DFT results

ordered Sn0.8Ge0.2Se (space group I4, No. 79) / DFT (r2SCAN) / volume per atom: 26.6 Å³ per atom
KLaRbTe4Y (space group P2/m, No. 10) / MACE-MPA-0 (machine-learned potential) / modulus of rigidity (Hill average): 13.55 GPa / VRH Young's modulus: 34.06 GPa / max. Γ phonon freq. (computed cell): 153.7 1/cm / ν (Hill average): 0.257 / v_L (polycrystal): 3.012 km s⁻¹ / aggregate shear-wave velocity V_S: 1.723 km s⁻¹